DFT results

When a sheet of Mg4I5Br3 is calculated with DFT (LDA) (remark: doubtful: the cell and its end members may not have kept one structure), the mixing enthalpy ΔH_mix with respect to MgI2 and MgBr2 in the same 2D structure is 10.31 meV atom⁻¹.